Computed values

HSE06 run on Ag2SnSTe2 in No. 36 finished: computed minimum direct band gap = 0.733 eV
r²SCAN+SOC run on Ca2PtGe2 in C2/m, Sb substituting for Ge (4-fold site), 1 in 12 (remark: doubtful: it includes the strain energy of another functional's geometry) finished: ΔE_sub = -0.21 eV
WC run on (110) TiRuRhAl surface in No. 216, film 6.4 angstroms in thickness finished: work function Φ = 4.55 eV
r²SCAN run on BaNiO2 in No. 152 finished: bulk modulus K = 94 GPa
AM05 run on Y3ScAl4 in P4/mmm, (110) surface, 4.9 Å film (remark: doubtful: it includes the strain energy of another functional's geometry) finished: surface energy per unit area = 1.32 J/m^2
optB86b-vdW run on Ca2AgZn3Sn4 in No. 21 finished: density of electronic states g(E) within roughly 0.4 eV on either side of the Fermi level = 0.259 states/eV per atom
PBEsol run on Sc3Se in No. 63 finished: bulk modulus K = 74 GPa
HSE06 run on (010) NaSO2Br surface in No. 11, film 11.0 angstroms in thickness (remark: doubtful: it includes the strain energy of another functional's geometry) finished: surface energy per unit area = 0.07 J/m^2
r²SCAN run on Pt5Al in Cmmm, Co substituting for Pt (site 1 of 3), 1 in 30 finished: length of lattice vector a = 3.901 Å, b lattice parameter = 11.67 Å, lattice constant c = 3.911 Å, ⟨d⟩ from the doped site to its 12 NNs = 2.690 Å, relative change in volume per atom = -0.619 %
HSE06 run on (100) YCuAs2 surface in No. 139, film 3.9 angstroms in thickness (remark: doubtful: it includes the strain energy of another functional's geometry) finished: surface energy per unit area = 0.98 J/m^2
HSE06 run on Lu2InF7 in No. 65 finished: median of the energy distribution of optical transitions = 11.39 eV
r²SCAN run on Ti3Zn2N in No. 213, neutral zinc vacancy, relative to the pure elements, supercell of 24 atoms finished: defect formation energy = 2.39 eV
PBEsol run on BaMgPF in No. 129, neutral magnesium vacancy, supercell size: 64 atoms finished: net magnetic moment of the simulation cell (spin only) = 1.941 μ_B, largest local spin magnetic moment μ_spin = 0.217 μ_B
r²SCAN+rVV10 run on CsAg3Se2 in C2/m, (100) surface, 7.6 Å film finished: surface energy per unit area = 0.55 J/m^2
HSE06 run on (010) Ba2HgO2Br2 surface in No. 12, film 8.5 angstroms in thickness finished: E_vac − E_CBM = 1.66 eV
SCAN0 run on SrCaHgP2 in No. 36 finished: computed widest band gap in the vicinity of the Fermi level = 1.893 eV, computed energy gap between occupied and unoccupied states = 1.893 eV
r²SCAN run on BaO8Cl2 in Fddd, P substituting for O (2-fold site), 1 in 32 finished: length of lattice vector a = 7.464 Å, b lattice parameter = 11.91 Å, lattice constant c = 14.27 Å, average distance from the impurity site to its closest neighbour = 2.025 Å, relative change in volume per atom = 3.359 %
PBEsol run on (100) Ti6IrCo surface in No. 139, film 4.3 angstroms in thickness finished: surface energy per unit area = 1.99 J/m^2
HSE06 run on CuHg2BSeS3 in No. 1 (remark: doubtful: it includes the strain energy of another functional's geometry) finished: E_mix (ref. CuHg2BS4 and CuHg2BSe4, both I-4) = 1.809 meV per atom
DD-PBE0 run on Sr2ZnNP in No. 11 finished: computed electronic band gap = 1.52 eV
r²SCAN run on NiAl7 in No. 225, tin dopant on an aluminum site (next to 12 Al), 1 out of 28 finished: length of lattice vector a = 7.855 Å, ⟨d⟩ from the doped site to its 12 NNs = 2.847 Å, relative change in volume per atom = 2.147 %
r²SCAN run on (100) TaNi5 surface in No. 12, film 11.4 angstroms in thickness finished: work function Φ = 4.67 eV
PBEsol run on Mg7Sc in Fm-3m, neutral Sc vacancy, 64-atom cell finished: density of electronic states g(E) within roughly 0.4 eV on either side of the Fermi level = 0.700 states/eV per atom
r²SCAN run on (010) Sr2PbSnO6 surface in No. 14, film 11.8 angstroms in thickness finished: valence band maximum below the vacuum level = 6.28 eV